First-principles data

Q: What does LAK on r2SCAN geometries give for SiGe (F-43m) at 6.25% N occupancy of the Ge site (1.5×10²¹ N atoms per cm³) (ordered alloy, periodic array of neutral dopants, at the undoped r2SCAN lattice, site symmetry 3m, no spin-orbit coupling) (remark: not checked against measurements; another form is close in energy, and other methods may prefer it)?
A: The undoped-host L-valley offset E_L − E_c is 0.451 eV.

Task: estimate the LAK on r2SCAN geometries result for SiGe (F-43m) at a substitutional Sb doping level of 3.7×10²⁰ cm⁻³ (Si-site dopant fraction x = 1.56%) (ordered alloy, periodic array of neutral dopants, at the undoped r2SCAN lattice, no spin-orbit coupling) (remark: not checked against measurements).
Answer: undoped-host L-valley offset E_L − E_c 0.451 eV and dopant-induced change in the L-valley offset from the conduction band edge -0.013 eV

Q: What does r2SCAN give for SiGe (F-43m) at a substitutional Sn doping level of 2.2×10²⁰ cm⁻³ (Ge-site dopant fraction x = 0.926%) (ordered alloy, periodic array of neutral dopants, at the undoped r2SCAN lattice, no spin-orbit coupling) (remark: not checked against measurements)?
A: The undoped-host L-valley offset E_L − E_c is 0.421 eV and the dopant-induced change in the L-valley offset from the conduction band edge is 0.000 eV.

Task: estimate the TASK on r2SCAN geometries result for SiGe (F-43m) at a substitutional Bi doping level of 2.2×10²⁰ cm⁻³ (Ge-site dopant fraction x = 0.926%) (ordered alloy, periodic array of neutral dopants, at the undoped r2SCAN lattice, no spin-orbit coupling) (remark: not checked against measurements).
Answer: undoped-host L-valley offset E_L − E_c 0.541 eV and dopant-induced change in the L-valley offset from the conduction band edge 0.013 eV

Task: estimate the r2SCAN result for GaAs (F-43m) with N on 1.56% of the As sites (3.4×10²⁰ cm⁻³) (periodic array of neutral dopants, at the undoped r2SCAN lattice, no spin-orbit coupling) (remark: not checked against measurements).
Answer: undoped-host L-valley offset E_L − E_c 0.410 eV and dopant-induced change in the L-valley offset from the conduction band edge 0.397 eV